Simulation summary

r²SCAN run on intermetallic Ta3Pt3Cu4 (P3m1, no. 156) finished: atomic volume = 15.0 A^3/atom
vdW-DF2 run on intermetallic CrPt5 (P4/mmm, no. 123), (001) plane strained biaxially by -0.5% (remark: doubtful) finished: atomic volume = 16.5 A^3/atom
r²SCAN run on Cd3MgS2Te2 (Pm) finished: atomic volume = 29.6 A^3/atom
r2SCAN+rVV10 run on Sc2NbSbO8 (Cmmm, no. 65) finished: atomic volume = 11.9 A^3/atom